In-site-doped InAs (F-43m) with 5.6×10²⁰ Zr atoms per cm³ (3.12% of that sublattice), periodic array of neutral dopants, at the undoped r2SCAN+rVV10 lattice, site symmetry 222, no spin-orbit coupling by TASK on r²SCAN geometries (remark: not checked against measurements; another form is close in energy, and other methods may prefer it; dopant states pin the Fermi level, so the carrier count is an estimate) → mean energy of the second-lowest majority-spin zirconium d level in the conduction band above the valence band maximum 1.85 eV, lower edge of the second-lowest majority-spin Zr d resonance in the conduction band relative to the valence band maximum 1.79 eV, E_top of the second-lowest majority-spin Zr d conduction-band level − E_VBM 1.90 eV, occupation of the second-lowest majority-spin Zr d level in the CB 0.0 %, percentage of the second-lowest majority-spin Zr d level in the conduction band residing on the Zr atom 63 %